r²SCAN+rVV10 predicts that one triplet O2 molecule in glassy Si₄O₅N₂ (lowest-energy interstitial site of one cell, centre 2.77 Å from the nearest pristine host atom, shortest nonbonded contact O···O 2.81 Å, static configuration) (remark: a learned potential made the glass; the search can miss sites where the gas takes an electron or reacts) has a Bader charge of the molecule of -0.03 e, a share of the free molecule's spin that stays on it of 0.99, a bond length in the molecule of 1.225 Å, a largest displacement of an atom of the glass of 0.07 Å and a strain energy of the glass of 0.02 eV.